DFT results

Compound & Space group & Method & Result \\
\hline
U$_3$CaTl$_4$O$_{12}$ & Im$\bar{3}$m & HSE06 & calculated energy gap including spin-orbit interaction 2.69 eV \\
Y4HfPd15 & P4/mmm & r2SCAN & partial DOS of Y 4d states at E$_F$ per eV and Y atom 0.34; partial DOS of Hf 5d states at E$_F$ per eV and Hf atom 0.38; partial DOS of Pd 4d states at E$_F$ per eV and Pd atom 0.096 \\
Ga$_2$Rh$_9$Fe & P4/mmm & r2SCAN & cell volume per atom 13.7 A^3/atom \\
BaCe₂FeS₅ & #140 & r2SCAN & formation energy from the elements -2.04 eV/atom \\
In$_2$Pd$_4$YCa & P$\bar{6}$m2 & r2SCAN & elastic shear modulus 32.4 GPa; Young's modulus 86.5 GPa; ν 0.33; ρ 7.97 g/cm³; hydrostatic bulk modulus 85.2 GPa; universal anisotropy 0.11 \\
Sc$_3$Tl$_2$KF$_{12}$ & R$\bar{3}$m & r2SCAN & Sc-site V$_{zz}$ -4.15 ×10²¹ V/m²; η$_Q$(Sc) 0.21; modulus of the scandium nuclear quadrupole coupling e²Qq/h 22.1 MHz; Sc NQR frequency ν$_{NQR}$ (highest line) 4.71 MHz \\
Y3PtGa5 & P-62m & r2SCAN & DOS(E$_F$) (with SOC) 0.23 per eV per atom \\
Ti$_3$Hf$_2$Si$_4$ & P2$_1$/c & r2SCAN & DOS(E$_F$) 0.53 per eV per atom \\
Sc$_2$I$_2$Br & C2/m & r2SCAN+rVV10 shifted to the HSE06 gap & RI (long-wavelength limit) 2.72; electronic contribution to the dielectric constant 7.38; RI at 589 nm 2.04; Δn (long-wavelength limit) 0.185; optical birefringence at 589 nm 0.534; lowest photon energy with direct absorption coefficient α$_{dir}$ ≥ 1 μm⁻¹ 1.24 eV \\
AlZnAg$_2$ & Pmm2 & r2SCAN & width of the hyperbolic frequency range 0.00 eV; mean ε2 over 800–2500 nm (interband only, no Drude term) 38 \\
Ga$_4$Pd$_2$IrSr & R$\bar{3}$m & r2SCAN & wavelength of the reflectance dip 410 nm; reflectance R(λ$_{dip}$) 33 % \\
BaNiCl5 & Immm & r2SCAN+U+rVV10 & in-plane electron effective mass 1.6 mₑ; electron density-of-states effective mass 8.6 mₑ; N$_c$ at 300 K 6.3e+20 cm⁻³; ΔE to next CB (same spin) 1.51 eV; hole eff. mass 1.9 mₑ; in-plane hole effective mass 1.3 mₑ \\
Ti$_5$C$_4$O & R$\bar{3}$m & r2SCAN & O-site V$_{zz}$ -0.79 ×10²¹ V/m²; η$_Q$(O) 0.00; modulus of the oxygen nuclear quadrupole coupling e²Qq/h 0.490 MHz; O NQR frequency ν$_{NQR}$ (highest line) 0.147 MHz \\
C$_4$H$_7$BF$_2$N$_2$O$_2$ & P2$_1$/c & r2SCAN+rVV10 & splitting of the top two valence bands 0.00 eV \\
Pd$_3$IrB$_2$ & C2/m & r2SCAN & R(450 nm) 48 %; R(550 nm) 50 %; R(633 nm) 54 %; R(650 nm) 54 % \\
IrLaBa$_2$O$_6$ & C2/m & r2SCAN & ρ 7.40 g/cm³ \\